Calculated properties

Task: estimate the r2SCAN+rVV10 result for Pca2₁ Hf₀.₇₅Zr₀.₂₅O₂ with 6.25% Ca on cation sites, compensated by vacancies on 3.12% of O sites (σ = 0, single SQS configuration, Hf₂₃Zr₇Ca₂O₆₂).
Answer: mean Born effective charge of Ca 2.54 e, mean Born effective charge of Hf 5.16 e, mean Born effective charge of Zr 5.25 e and mean Born effective charge of O -2.59 e